Simulation summary

Within DFT-PBEsol, a neutral Se vacancy (next to 3 Ba and 3 La) in BaLa2Se3 (space group P-3m1) (24-atom cell) is found to have a density of states within about 0.4 eV of the Fermi level of 0.570 states/eV per atom.

Cd substituting for Mg (site 2 of 3) in Ba2Mg4InGa3 (space group P-4m2) (1 in 16) was studied in HSE12s, where its density of states within about 0.4 eV of the Fermi level equals 0.537 states/eV per atom.

A neutral Va_Pd center (4-fold site) in AgGe₄La₂Pd₃ (space group P4̄m2) (30-atom host supercell) was studied in DFT (r2SCAN), where its density of states within about 0.4 eV of the Fermi level equals 0.453 states/eV per atom.

Within HSEsol, C₈Si₇Ta (space group Cm) is found to have a density of states within about 0.4 eV of the Fermi level of 0.107 states/eV per atom.